Simulation summary

crystal; case; theory; remark; IR band intensity per simulation cell (electric field along the surface normal) [km/mol]
OH-terminated α-cristobalite SiO2(101) with 4.9 single Si-OH groups per nm²; "band of the bend of OH bonded to Si (mixed with the Si-O stretch of OH bonded to Si; one mode per cell) at the reacting site before the step O-Hf(C5H5)(NMe2)(OH)* + H2O → O-Hf(C5H5)(OH)2* + HNMe2 (earlier: HfCp(NMe2)3 binds at O-H and loses NMe2 as HNMe2, then H2O replaces the grafted group's NMe2 with OH, releasing HNMe2), A_cell = 1.6 nm²"; PBEsol; not checked against measurements; 74